Calculated properties

[r2SCAN+rVV10] thallium strontium neptunium bromide (Tl2SrNpBr8) [#10]: electron mass parallel to the b-axis = 12 mₑ, electron effective mass at 20° from c* = 16 mₑ, electron effective mass at 20° from the a axis = 32 mₑ
[r2SCAN+U] potassium manganese oxide (K4Mn2O7) [#12]: effective mass of electrons at an angle of 5° to the normal of the (100) plane = 5.5 mₑ, electron mass parallel to the b-axis = 8.7 mₑ, electron effective mass at 5° from the c axis = 21 mₑ